[HSE06] monoclinic hafnium oxide, In–Li defect pair (In_Hf–Li_i), charge -1, spin 1/2, about C1 symmetry, nucleus: Hf with 7 O at 2.07 to 2.24 Å and 1 Li at 2.53 Å, with the most spin (remark: hardly checked against measurements for such a metal; this charge is never the stable one; the orbital term is left out, and may be large; the isotropic part lacks core polarization): isotropic hyperfine coupling constant of ¹⁷⁷Hf = -28.2 MHz, ¹⁷⁷Hf dipolar HFC A_dip (A∥ = A_iso + 2A_dip) = 7.84 MHz